When the reaction SiH3* → SiH2* + H* (further dissociation; following SiH3(NiPr2) → SiH3* + NiPr2*; the grafted Si is bonded to one O of the surface) on bare HfO$_{2}$($\bar{1}$11) (monoclinic) (1.31 nm² cell) is calculated with r²SCAN+rVV10 (remark: not checked against measurements), the activation barrier is 0.78 eV and the reverse barrier is 0.12 eV.

We ran ωB97M-V//r²SCAN+rVV10 with a CCSD(T) cluster correction on the etch step (*O)SiF3 + Cl(g) → *O• + SiClF3(g) (Cl• breaking the last Si-O back bond, from the Si side; once the site has reacted with 1 HF) on a-SiO$_{2}$ surface, F surface density 4.1 nm⁻² (at a site where one Si atom starts bonded to F at 1.56, F at 1.56, F at 1.57, O at 1.60 Å, 1.45 nm² cell) (remark: this method missed its lab check on barriers; one patch of a glass that a learned potential made; one site of one small amorphous model; semilocal DFT tends to lower or remove radicals' barriers; the surface is metastable, as it has a lower form) and found that its activation barrier (from the adsorbed state) is 1.59 eV, its reverse barrier (from the adsorbed products) is 0.09 eV and its overall barrier (largest rise from any state to a later one, desorption included) is 1.79 eV.

When the reaction H2(g) + Cl* → H* + HCl(g) (exchange with a surface group; the molecule's H atom bonds to the surface group's Cl atom, and the rest of the molecule stays on the surface) at a surface In atom on otherwise bare InN(10$\bar{1}$0) (a neighbouring N bears H, 1.61 nm² cell) is calculated with HSE06-D3(BJ)//r²SCAN+rVV10 (remark: not checked against measurements; the saddle may be that of another motion), the activation barrier (from the adsorbed state) is 1.09 eV, the transition-state energy (relative to the separated reactants) is 0.97 eV, the reverse barrier (from the adsorbed products) is 0.02 eV and the overall barrier (largest rise from any state to a later one, desorption included) is 1.40 eV.

When the etch step (*N)2(*NH)SiF + CHF3(g) → (*N)2SiF2 + *NH(CHF2) (CHF3 breaking the Si-N back bond (to *NH)) on Si$_{3}$N$_{4}$ (amorphous, surface F: 4.3 nm⁻², surface NH: 4.3 nm⁻²) (at the Si that starts bonded to F at 1.59, N at 1.69, N at 1.80 and N at 1.84 Å, whose 1.69 Å bond breaks, 1.16 nm² cell) is calculated with rev-vdW-DF2//r²SCAN+rVV10 (remark: r2SCAN+rVV10 missed its lab check on barriers; a state is metallic, and so sensitive to the k-mesh; a structure isn't fully relaxed; its edge-sharing tetrahedra may be unusually reactive; one patch of a glass that a learned potential made; one site of one small amorphous model; other bonds change too; the surface is metastable, as it has a lower form), the activation barrier (from the adsorbed state) is 2.25 eV, the transition-state energy (relative to the separated reactants) is 1.95 eV, the reverse barrier is 4.56 eV and the overall barrier (largest rise from any state to a later one) is 2.25 eV.

We ran HSE06-D3(BJ)//r²SCAN+rVV10 with a CCSD(T) cluster correction on the reaction Ga(CH3)3(g) + H* → Ga(CH3)2* + CH4(g) (exchange with a surface group; the two bonds swap partners) at a surface Ge atom next to Si on H-covered Si(001)-2×1 (2.36 nm² cell) (remark: not checked against measurements) and found that its activation barrier (from the adsorbed state) is 1.09 eV, its transition-state energy (relative to the separated reactants) is 0.58 eV, its reverse barrier (from the adsorbed products) is 1.94 eV and its overall barrier (largest rise from any state to a later one, desorption included) is 1.09 eV.

We ran HSE06-D3(BJ)//r²SCAN+rVV10 with a CCSD(T) cluster correction on the etch step (*Ge)SiH2F + HF(g) + H2O(g) → *GeH + H2O(g) + SiH2F2(g) (HF breaking the last Si-Ge back bond, with H2O as the proton's relay) on Ge(111) surface with each topmost Ge atom bonded to one H atom (1.25 nm² cell) (remark: r2SCAN+rVV10 missed its lab check on barriers) and found that its activation barrier (from the adsorbed state) is 0.89 eV, its transition-state energy (relative to the separated reactants) is 0.25 eV and its reverse barrier (from the adsorbed products) is 1.83 eV.

We ran RPBE//r²SCAN+rVV10 on the reaction Ga(C2H5)3(g) → Ga(C2H5)2* + C2H5* (dissociative adsorption; Ga(C2H5)2 goes to the P atom and C2H5 to the In atom) at two bonded surface atoms (bare In and bare P) on bare InP(110) (1.47 nm² cell) (remark: r2SCAN+rVV10 missed its lab check on barriers; a higher saddle may lie on the way) and found that its activation barrier (from the adsorbed state) is 0.33 eV, its transition-state energy (relative to the separated reactants) is 0.39 eV and its reverse barrier is 0.55 eV.

When the reaction Si3H8(g) + H* → SiH3* + Si2H6(g) (exchange with a surface group; the molecule's Si atom gives one of its own H atoms to the leaving group, and takes the surface's) at a surface Si atom at a step's edge on H-terminated Si(001)-(2×1) stepped surface whose SB step edges are not rebonded (4.73 nm² cell) is calculated with ωB97M-V//r²SCAN+rVV10 with a CCSD(T) cluster correction (remark: not checked against measurements), the activation barrier (largest rise from a minimum to a saddle) is 1.81 eV and the reverse barrier (largest rise from a minimum to a saddle) is 1.81 eV.

When the ligand transfer F* + AlH(CH3)2 → H* + AlF(CH3)2, which hands H to a top Hf atom (originally bonded to 6 F) on HfF$_{4}$(100) (1.52 nm² cell) is calculated with rev-vdW-DF2//r²SCAN+rVV10 (remark: r2SCAN+rVV10 missed its lab check on barriers; a higher saddle may lie on the way; a lower path may exist), the activation barrier (from the adsorbed state) is 0.54 eV, the transition-state energy (relative to the separated reactants) is -1.03 eV, the reverse barrier (from the adsorbed products) is 0.25 eV and the overall barrier (largest rise from any state to a later one, desorption included) is 2.03 eV.

We ran r²SCAN on r²SCAN+rVV10 geometries on the reaction Mg-O + NH3 → Mg-NH2 + H-O of one molecule with one Mg-O bond in vitreous CaMgSi$_{2}$O$_{6}$ (at the bond with the lowest transition state found) (remark: barely checked against measurements; a learned potential made the glass; probably about 0.2 eV too low, to judge by coupled cluster on molecules; the search is unsure in glasses with a metal; not counting bonds whose product is barely a minimum) and found that its activation barrier (from the molecule's lowest state beside the bond) is 1.30 eV.

When the etch step CH2F2(g) → CH2F (on 1 Al and 1 O) + F (on 1 Al) (CH2F2 breaking its C-F bond) on bare amorphous Al2O3 (1.11 nm² cell) is calculated with r²SCAN+rVV10 (remark: not checked against measurements; one patch of a glass that a learned potential made), the activation barrier (from the adsorbed state) is 1.08 eV, the transition-state energy (relative to the separated reactants) is 0.28 eV and the reverse barrier is 3.08 eV.

When the ligand transfer F* + B(CH3)3 → CH3* + BF(CH3)2, which hands CH3 to the added Zr atom (originally bonded to 6 F) on β-ZrF$_{4}$(100) with one added ZrF$_{4}$ unit (1.54 nm² cell) is calculated with RPBE//r²SCAN+rVV10 (remark: r2SCAN+rVV10 missed its lab check on barriers; a lower path may exist), the activation barrier (from the adsorbed state) is 0.76 eV, the transition-state energy (relative to the separated reactants) is 1.07 eV, the reverse barrier (from the adsorbed products) is 0.14 eV and the overall barrier (largest rise from any state to a later one, desorption included) is 1.07 eV.

When the reaction N-GaMe2* + N → N-GaMe(CH2)* + NH (hydrogen abstraction by a radical; following N-H* + GaMe3 → N-GaMe2* + CH4; the grafted Ga is bonded to one N and one NH2 of the surface) on NH$_{2}$/H-terminated GaN(10$\bar{1}$0) (one NH$_{2}$ per surface Ga, one H per surface N) (0.99 nm² cell) is calculated with HSE06-D3(BJ)//r²SCAN+rVV10 (remark: not checked against measurements), the activation barrier (from the adsorbed state) is 0.79 eV, the transition-state energy (relative to the separated reactants) is 0.72 eV, the reverse barrier (from the adsorbed products) is 0.15 eV and the overall barrier (largest rise from any state to a later one, desorption included) is 0.83 eV.

When the reaction O-GaEt2* + O3 → O-GaEt(CH2CH2-OOOH)* (oxidant's insertion; following O-H* + GaEt3 → O-GaEt2* + C2H6; the grafted Ga is bonded to one O and one OH of the surface) on hydroxylated β-Ga2O3(010), with 5.8 terminal OH and 5.8 bridging OH per nm² (1.37 nm² cell) is calculated with r²SCAN+rVV10 (remark: not checked against measurements; a higher saddle may lie on the way; a lower path may exist; an electron probably moves on adsorption; one determinant describes ozone poorly; the surface has already gained unpaired spins), the activation barrier (from the adsorbed state) is 1.36 eV.

We ran PBE0-D3(BJ) on r²SCAN+rVV10 geometries on the reaction Ge-Se + CH3OH → Ge-OCH3 + H-Se of one molecule with one Ge-Se bond in amorphous GeSe (at one 2.58 Å bond picked as typical, with the attacked Ge bonded to 2 Se and 1 Ge, and the leaving Se to 3 Ge at angles of 92° and 93° to the bond) (remark: barely checked against measurements; a learned potential made the glass; other bonds change too; probably about 0.2 eV too low, to judge by coupled cluster on molecules) and found that its activation barrier (from the molecule's lowest state beside the bond) is 2.03 eV.

When the reaction La-O + NH3 → La-NH2 + H-O of one molecule with one La-O bond in vitreous La$_{2}$O$_{3}$ (at one 2.36 Å bond picked as typical, with the attacked La bonded to 6 O, and the leaving O to 4 La at angles of 100°, 120° and 133° to the bond) is calculated with r²SCAN on r²SCAN+rVV10 geometries (remark: barely checked against measurements; a learned potential made the glass; other bonds change too; probably about 0.2 eV too low, to judge by coupled cluster on molecules; the search is unsure in glasses with a metal; includes the molecule's move from another atom, where it may react more easily; the attacked bond doesn't fully break; a higher saddle may lie on the way), the activation barrier (from the molecule's lowest state beside the bond) is 0.78 eV.